Calculated properties

AuAl$_8$ (I4/mmm, #139) by EAM (force field) -> shear modulus (VRH average) 23.61 GPa, aggregate Young's modulus Y (VRH) 64.53 GPa, elastic tensor component C$_{11}$ 114.1 GPa, elastic tensor component C$_{12}$ 60.73 GPa, elastic tensor component C$_{13}$ 67.23 GPa, elastic tensor component C$_{33}$ 106.4 GPa
PbOsF$_6$ (R-3m, #166) by DFT (PBEsol) -> lowest zone-center optical phonon frequency (negative if imaginary) -38.78 cm-1